At the r²SCAN level, Hf3ZrCN3 (Pm-3m) shows a lattice parameter along the a axis of 4.561 angstrom.
According to SCAN, neutral argon in an interstitial position in PtS4Sn (No. 156) (24-atom cell, μi = μi(pure element)) (remark: doubtful: it includes the strain energy of another functional's geometry) has a defect formation enthalpy ΔHf of 2.46 eV.
According to HSE, a (10-10) slab of S3Sr2Y (No. 164) (10.5-Å-thick slab) has a vacuum work function of 3.29 eV.
At the r²SCAN+rVV10 level, Ta substituting for Mo in Rb2MoOBr5 (I4mm) (1 in 4) shows a total magnetization of the cell of 3 μ_B and a largest on-site spin moment of 0.476 μ_B.
At the HSE level, a (100) slab of FeO4Se (No. 31) (11.9-Å-thick slab) (remark: not the ground state) shows a surface energy of 0.34 J/m2.
At the r²SCAN level, BaC2 (No. 15) shows an average volume per atom of 23.4 Å³ per atom.
At the GGA-PBEsol level, Ba2GeMg2Si (No. 26) shows a polycrystalline shear wave velocity of 2.394 km/s and a Debye characteristic temperature from elastic data of 262.6 K.
At the HSE12s level, a (010) slab of CaCuTe3Y (No. 11) (6.3-Å-thick slab) shows a calculated lowest direct bandgap of 0.954 eV.
At the HISS level, a (100) slab of Au2GaLaSi (No. 129) (6.5-Å-thick slab) shows a calculated band-gap energy of 0.00 eV.
At the DFT-LDA level, tin incorporated on the thallium sublattice in AuS2Tl (No. 127) (1-in-8 replacement) (remark: doubtful: it includes the strain energy of another functional's geometry) shows a ΔE_sub of 0.28 eV.
According to GGA-PBEsol, a (010) slab of GeHgSe (No. 11) (4.0-Å-thick slab) has a surface energy of 0.24 J/m2.
According to HISS, the (10-10) surface of GdPt2In (P63/mmc) (11.8 Å film) has a density of states within about 0.2 eV of the Fermi energy of 0.403 states/eV per atom, a spin polarization near EF of 5.22 % and a largest on-site spin moment of 7.134 μ_B.
At the r²SCAN level, a neutral phosphorus vacancy in Ag6BaP2 (No. 123) (36-atom cell, μi = μi(pure element)) shows a defect formation enthalpy ΔHf of 0.83 eV.
According to r²SCAN+rVV10, Fe2GaSi (No. 123) has a density of states within about 0.4 eV of the Fermi energy of 0.763 states/eV per atom and a largest on-site spin moment of 0.116 μ_B.
At the r²SCAN+rVV10 level, aluminum incorporated on the tin sublattice (site 2 of 2) in BiO6Sn2Ta (No. 146) (1-in-8 replacement) shows a lattice parameter along the a axis of 5.493 angstrom, a length of lattice vector c of 19.12 angstrom, an average bond length at the dopant site (3 nearest neighbors) of 1.868 angstrom and an atomic volume change ΔΩ/Ω0 of -5.698 %.
At the DFT-LDA level, a neutral titanium vacancy (site 4 of 5) in AgTi12Zn3 (No. 123) (32-site supercell) shows a density of states within about 0.4 eV of the Fermi energy of 1.400 states/eV per atom.
According to DFT-LDA, Ge5SiZr6 (No. 5) has a density of states within about 0.4 eV of the Fermi energy of 0.378 states/eV per atom.
According to HSE, RbNa2AcI6 (R3) has a calculated largest gap near EF of 4.874 eV and a calculated occupied-unoccupied gap of 4.874 eV.
At the PBEsol+DMFT level, Al substituting for Co in Heusler MnCo2Si (Fm-3m) (1 in 16) shows a maximum long-time d-shell magnetic moment in the paramagnetic phase of 3.299 μ_B and a largest instantaneous d-shell magnetic moment of 3.499 μ_B.
According to HSE, a (101) slab of Br4I2Rb2Te (No. 87) (19.1-Å-thick slab) has a mean nearest-neighbor separation of 2.945 angstrom, a geometric slab thickness excluding atomic radii of 16.70 angstrom and a smallest interatomic separation of 2.685 angstrom.
According to r²SCAN, a (11-20) slab of Mg2Pt3Sc2 (No. 166) (9.1-Å-thick slab) has a vacuum work function of 3.75 eV.
At the GGA-PBEsol level, the (110) surface of NbW2Mo (Fm-3m) (4.5 Å film) shows a calculated band-gap energy of 0.00 eV.
According to HSE12s, a 2D sheet of ordered Zr0.75Ti0.25S2 (No. 166) (layer count 3) has a conduction band minimum below the vacuum level of 5.54 eV.
At the TM level, a (0001) slab of Au2Pt (No. 164) (14.1-Å-thick slab) shows a calculated band-gap energy of 0.00 eV.
At the DFT-LDA level, NO3Sr2Ta (No. 63) shows a calculated band-gap energy of 0.90 eV.
According to r²SCAN+D4, O6RaSb2 (No. 162) has an average volume per atom of 16.3 Å³ per atom.
At the r²SCAN level, a (100) slab of Al5AsP2Sb2 (No. 44) (4.1-Å-thick slab) shows an E_vac − E_VBM of 5.84 eV.
At the HSE level, a (010) slab of O4PtSn (No. 65) (13.2-Å-thick slab) shows a calculated band-gap energy of 0.54 eV.
According to r²SCAN+rVV10, Pb substituting for V in ilmenite-type CuVO3 (R-3) (1 in 8) has a ΔE_sub of 6.39 eV.
According to mTASK, InSe3 (No. 1) has an electron effective mass m* of 0.38 mₑ.
At the r²SCAN+rVV10 level, bromine incorporated on the silver sublattice in AgC4N3 (No. 46) (1-in-4 replacement) (remark: doubtful) shows a lattice constant b of 9.610 angstrom.
According to HSE12s, Ba2CaLaTe4 (No. 10) has a bulk elastic modulus of 39 GPa.